Hf6FeTe2 (P31m, #157), P-for-Te substitution, 1 in every 6 substituted; PBEsol; DOS near EF (about ±0.4 eV): 0.693 states/eV per atom
Zr3RhPd2Al3 (P-62m); r2SCAN+rVV10 (remark: doubtful: it includes the strain energy of another functional's geometry); formation energy per atom: -0.83 eV atom⁻¹
NbPt6Ni2 (C2/m, #12); PBEsol; calculated energy band gap: 0.00 eV
Ca6ZrSe8 (Fm-3m, #225), neutral native Ca interstitial, 30-atom simulation cell, with respect to the elemental phases; AM05 (remark: doubtful: it includes the strain energy of another functional's geometry); defect formation enthalpy ΔHf: -1.58 eV
W2SeTe3 (P-3m1, #164), neutral W on the Te site (site 1 of 3), 48-site supercell; HSE06; calculated E_LUMO − E_HOMO: 0.000 eV
Y3Zn2Al3 (Cmcm, #63), neutral missing Y atom (next to 5 Al, 6 Y and 4 Zn), 48-site supercell; LDA; DOS near EF (about ±0.4 eV): 0.671 states/eV per atom
MnIn (P4/mmm, #123); r²SCAN (remark: doubtful); volume per atom: 18.6 Å3/atom
TiTaSi (P4/nmm, #129); r²SCAN; formation energy per atom: -0.61 eV atom⁻¹
Cs2LiMnH6 (P-3, #147), neutral native Mn interstitial, 30-site supercell; HSE06; calculated largest gap near EF: 2.106 eV; calculated E_LUMO − E_HOMO: 2.106 eV; total spin magnetic moment of the cell: 9 Bohr magnetons; maximum spin magnetic moment on a single atom: 4.173 Bohr magnetons
Pd5Au7 (C2/m), (100) surface, 6.4 Å film; r²SCAN; E_vac − EF: 5.13 eV
BeCdSe2 (I-42d), Mg substituting for Be, 1 in 8; SCAN0; calculated largest gap near EF: 3.586 eV; calculated E_LUMO − E_HOMO: 3.586 eV
(101) Sc5IrZn4 surface (P4/mmm, #123), slab thickness = 12.8 Å; HSE06; DOS near EF (about ±0.2 eV): 0.482 states/eV per atom
GaAl3As4 (R3m, #160), neutral missing Al atom (site 2 of 6), 48-site supercell; HSE06; calculated largest gap near EF: 1.054 eV; calculated E_LUMO − E_HOMO: 0.000 eV [measured: undoped Ga0.25Al0.75As (alloy, F-43m): band gap = 2.0 eV (300 K, indirect, Schottky barrier photoresponse)]
LiCaCl3 (R3c, #161); DSH; calculated largest gap near EF: 9.161 eV; calculated E_LUMO − E_HOMO: 9.161 eV
(100) In2GaP2As surface (I-4m2, #119), slab thickness = 4.1 Å; LDA (remark: doubtful: it includes the strain energy of another functional's geometry); E_surf: 0.67 J m-2
Ge4SSeTe2 (R3m, #160), I-for-Te substitution (site 1 of 2), 1 in every 8 substituted; r²SCAN; lattice parameter a: 4.032 Å; c-axis lattice parameter: 43.09 Å; average bond length at the dopant site (6 nearest neighbors): 3.163 Å; lattice volume change on a per-atom basis: 0.680 %